Computed values

At the HISS level, an In vacancy near the interface of Al2O3 on cation-terminated In0.5Ga0.5As(001) (3.3 Å into the In0.5Ga0.5As from interface 2, the lower cation-terminated (001) face of In0.5Ga0.5As against Al2O3, at a site bonded to 4 As) (remark: one site in one model; the defect moves or rebonds away from this site; includes a wider rearrangement of the stack; not converged with the cell's size; the same calculation in HSE06 missed its lab check) shows a Fermi level position above the In0.5Ga0.5As VBM where the stable charge state changes between +3 and -1 of 0.32 eV.